Crystal & Space group & Theory & Density of states within about 0.2 eV of the Fermi level [states/eV per atom] \\
\hline
Ir$_6$Ru$_2$Cr & C2/m & r2SCAN-L & 0.947 \\